{"compound": "C", "space_group": "P63/mmc", "system": "graphitic structure, in shear on (0001) along [2-1-10], other stresses relaxed", "method": "r²SCAN+rVV10", "gap between the layers (at 0% shear strain) [Å]": 3.333, "gap between the layers (at 1.4% shear strain) [Å]": 3.334, "gap between the layers (at 3.5% shear strain) [Å]": 3.335, "gap between the layers (at 7% shear strain) [Å]": 3.341, "gap between the layers (at 8.8% shear strain) [Å]": 3.346, "gap between the layers (at 10.1% shear strain) [Å]": 3.350}